{"compound": "unsupported 2-cation-layer (001) slab cleaved from ferroelectric o-Hf0.5Zr0.5O2 (Pca21)", "system": "polar axis c, Hf and Zr in alternate planes, bare, faces named by its polarization as cut", "method": "r²SCAN+rVV10", "remark": "not checked against measurements; the film left that phase as it relaxed, and what it became depends on the search", "mean bond length in cation layer 1 (counted from the polarization's positive face) [Å]": 2.031, "mean bond length in cation layer 2 (counted from the polarization's positive face) [Å]": 2.031}
{"compound": "a free-standing (100) film of 8 cation layers cut from tetragonal (P42/nmc) ZrO2", "system": "indexed on a 3.6 × 3.6 × 5.2 Å cell, with 2 H2O taken up on each face per 37 Å² cell", "method": "r²SCAN+rVV10", "remark": "not checked against measurements", "mean bond length in cation layer 1 (counted from the surface, mean of both faces) [Å]": 2.125, "mean bond length in cation layer 2 (counted from the surface, mean of both faces) [Å]": 2.170, "mean bond length in cation layer 3 (counted from the surface, mean of both faces) [Å]": 2.154, "mean bond length in cation layer 4 (counted from the surface, mean of both faces) [Å]": 2.157}